Computed values

| Formula | Case | Method | Remark | O-C bond distance [Å] | Perpendicular height above the outermost heavy atom of the adsorbate-free substrate [Å] |
|---|---|---|---|---|---|
| (100)-oriented Si$_{0.5}$Ge$_{0.5}$ with a bare surface (tilted dimers, p(2×2) superstructure) | O atom (in CO; bonded to C) of reacted Mo(CO)6 (split into C5MoO5 (on Ge and Si) and CO (on Si)), adsorption density 0.82 nm⁻² | r²SCAN+rVV10 | one random arrangement of the alloy; other products may be lower | 1.14 | 1.7 |